Calculated properties

When Ba2BiTaO6 (space group C2/m) (+1.5% uniaxial strain along [001]) is calculated with hybrid DFT (HSE06), the longest Ta–X distance (X = first-shell neighbor) is 1.998 Å and the average lateral strain is -0.487 %.
We ran SOGGA11-X on HgCd7S6Se2 (space group P3m1) and found that its calculated energy gap is 3.20 eV.
We ran DFT (LDA) on rhombohedral Ge3Si3N8 (space group R3) and found that its average electron effective mass is 0.47 m0.
When tetragonal intermetallic MgRh4Al3 (space group I4_1/amd) is calculated with DFT (r2SCAN), the mean atomic volume is 13.5 A^3/atom.